We ran HSE06+D3(BJ) on a Se vacancy near the interface of h-BN on monolayer WSe2 (1.6 Å into the monolayer WSe2 from interface 2, at a site bonded to 3 W) (remark: one site in one model; one charge is only metastable; includes a wider rearrangement of the stack; not converged with the cell's size; this method missed its lab check; includes rebonding) and found that its vertical level above valence band of monolayer WSe2 (charge -1 to -2) is 2.15 eV, its Franck-Condon relaxation energy in charge state -2 after the vertical transition from -1 is 0.16 eV and its offset ΔQ of the potential energy minima in the configuration coordinate diagram, -1/-2 is 45.1 amu^½ Å.
We ran HSE06+D3(BJ) on the H interstitial near the amorphous HfO2/monolayer WSe2 interface (0.3 Å into the monolayer WSe2 from interface 1, bonded to 1 O at charge +1, bonded to 1 Hf at charge -1) (remark: one site in one model; a metastable level; its depth differs with its charge; this method missed its lab check; includes rebonding) and found that its vertical level above valence band of monolayer WSe2 (charge 0 to -1) is 0.34 eV, its Franck-Condon relaxation energy in charge state -1 after the vertical transition from 0 is 0.32 eV and its offset ΔQ of the potential energy minima in the configuration coordinate diagram, 0/-1 is 14.5 amu^½ Å.